Computed values

When Hg replacing Na in NaI (space group I4/mmm, tetragonal) (under -1.2% of biaxial strain in the (001) plane, 1 in 16) is calculated with GGA-PBEsol, the lattice constant a is 4.466 Å, the lattice constant c is 6.450 Å, the mean distance from the doped site to its 6 nearest neighbours is 3.215 Å and the change in volume per atom is 0.209 %.

When Cl replacing S (site 2 of 2) in Zn3SSeTe (space group P3m1, trigonal) (1 in 6) is calculated with DFT-LDA (remark: doubtful: it includes the strain energy of another functional's geometry), the substitution energy is 1.13 eV.